Computed values

AgCdAlTe3 (C2221)
functional: hybrid DFT (HSE06)
volume: 32.2 Å³/atom

La2Mn2Co15 (R-3m, rhombohedral)
functional: DFT (r2SCAN)
volume: 13.4 Å³/atom

Cu2ZrGa (P63/mmc)
functional: anisotropic Eliashberg theory in r²SCAN
superconducting temperature by anisotropic Eliashberg theory in r2SCAN, with any correction for spin-orbit coupling: 0.5 K

stannite Cu2ZnSiTe4 (I-42m, tetragonal)
functional: DFT (r2SCAN)
electron-phonon coupling λ with 0.1 holes per atom in r2SCAN: 0.29
logarithmic mean energy of the phonons that couple with 0.1 holes per atom in r2SCAN: 10.1 meV
superconducting temperature by anisotropic theory with 0.1 holes per atom in r2SCAN: 0.0 K
superconducting temperature with 0.1 holes per atom in r2SCAN: 0.0 K

Zn2Pt3O8 (C2/m, monoclinic)
functional: r²SCAN+U
density: 9.32 g/cm³
energy above competing phases: 40 meV/atom

stillwellite-type PrGeBO5 (P3_1, trigonal)
functional: hybrid DFT (HSE06)
remark: 4f levels left out
theoretical least direct gap: 6.09 eV

ordered ZnSe0.5S0.5 (P-4m2, tetragonal)
functional: DFT (r2SCAN)
lattice thermal conductivity along a at 300 K by the Boltzmann equation in r2SCAN: 19.94 W/(m K)
lattice thermal conductivity along b at 300 K by the Boltzmann equation in r2SCAN: 19.94 W/(m K)
lattice thermal conductivity along c at 300 K by the Boltzmann equation in r2SCAN: 17.62 W/(m K)
free path beyond which half of the heat is carried at 300 K by the Boltzmann equation in r2SCAN: 291.7 nm
mean lattice thermal conductivity with one isotope of each element at 300 K by the Boltzmann equation in r2SCAN: 20.15 W/(m K)
share of the heat-carrying phonons' scattering that is by four-phonon collisions at 300 K by the Boltzmann equation in r2SCAN: 13.6 %

MgNiP (Pnma), (101) surface, no spin
functional: DFT (r2SCAN)
work function: 3.56 eV

Ga2SiTe (I-42d)
functional: PBEsol, with HSE06's band energies
electron mobility along c, where the crystal is tetragonal, trigonal or hexagonal: 130 cm²/(V s)

CaSn2O5 (Pbam, orthorhombic)
functional: DFT (r2SCAN)
density: 5.62 g/cm³
energy above competing phases: 36 meV/atom
cohesive energy: 5.08 eV/atom

As2TeSe2 (C2/m, monoclinic)
functional: r²SCAN+rVV10
formation energy: -0.09 eV/atom

Zr2B (Cmcm)
functional: DFT (r2SCAN)
density: 6.34 g/cm³
energy above competing phases: 77 meV/atom
cohesive energy: 6.30 eV/atom
states at Fermi level: 0.69 per eV per atom

LiGeI3 (Cmc2_1, orthorhombic)
functional: HSE06+D3
highest vibration at Γ, without the longitudinal shift, in HSE06: 260 cm⁻¹
share of the strongest infrared line in the strength of all, in HSE06: 17 %
strength of the strongest infrared line in HSE06: 237 km/mol per formula unit
strength per volume of all the infrared lines in HSE06: 8.76 km/mol per Å³

orthorhombic magnesium germanium nitride, temperature: 300, grain: 20, mass of: Ge, mass: 28.1
functional: Boltzmann equation in r²SCAN, with Ge's mass set to 28.1
mean lattice thermal conductivity in grains of 20 nm at 300 K by the Boltzmann equation in r2SCAN, with one element's mass changed: 13.56 W/(m K)

Ni3Hg2S2 (R-3m, rhombohedral)
functional: DFT (r2SCAN)
formation energy: -0.29 eV/atom

Pb2O3 (P21/c)
functional: DFT (PBEsol)
magnetic moment: 0.00 μB/atom

ordered MoTe1.5Se0.5 (P3m1, trigonal)
functional: HSE06+D3
magnetic moment: 0.00 μB/atom

Ruddlesden-Popper Ba2ZrO4
functional: r²SCAN+rVV10
bulk modulus: 121 GPa

CaAg2S2 (I41/amd)
functional: hybrid DFT (HSE06)
theoretical least direct gap: 2.67 eV

Hf6C5O (C2/m)
functional: DFT (r2SCAN)
shear modulus: 191 GPa
Young's modulus: 455 GPa

K2HgSnTe4 (I-42m, tetragonal)
functional: HSEsol
theoretical least direct gap: 1.46 eV
theoretical band gap with spin-orbit coupling: 0.97 eV
density: 5.63 g/cm³
energy above competing phases: -11 meV/atom

LiNb2O5 (C2/m, monoclinic)
functional: hybrid DFT (HSE06)
magnetic moment: 0.00 μB/atom

Li2AgGa (F-43m, cubic)
functional: DFT (r2SCAN)
magnetic moment: 0.00 μB/atom

trilithium borate (Li3BO3) (P2_1/c, monoclinic)
functional: hybrid DFT (HSE06)
theoretical band gap: 7.33 eV

SrBiSe2F (Pmn2_1, orthorhombic)
functional: r²SCAN+rVV10
formation energy: -1.98 eV/atom

HfPd5Ge (P4/mmm, tetragonal)
functional: DFT (r2SCAN)
density: 11.61 g/cm³
energy above competing phases: -13 meV/atom
cohesive energy: 5.13 eV/atom
states at Fermi level: 0.20 per eV per atom

Bi6Zn2Ru8O27 (C2), double counting: fixed, bands: r2scan, kelvin: 600
functional: r²SCAN+DMFT at 600 K with a fixed double counting
resistivity's change with a tenth of the assumed scattering rate: 11 %
paramagnet's electronic thermal conductivity at 600 K by DMFT: 5.2 W/(m K)

La3Hg13 (Amm2, orthorhombic)
functional: DFT (PBEsol)
volume: 24.7 Å³/atom

CaW2O6 (Pnma, orthorhombic)
functional: hybrid DFT (HSE06)
density: 7.27 g/cm³
energy above competing phases: 107 meV/atom

AgGaTe2 (I-42d)
functional: HSE06+D3
electronic permittivity: 8.72
lowest optical vibration at Γ: 27 cm⁻¹
highest vibration at Γ, with the longitudinal shift: 232 cm⁻¹
observed: electronic permittivity = 11.86 (chalcopyrite, in the basal plane)

SrRh2Al10 (Cmcm, orthorhombic)
functional: DFT (r2SCAN)
volume: 16.5 Å³/atom

thulium aluminium garnet (Tm3Al5O12) (Ia-3d, cubic)
functional: DFT (r2SCAN)
volume: 10.5 Å³/atom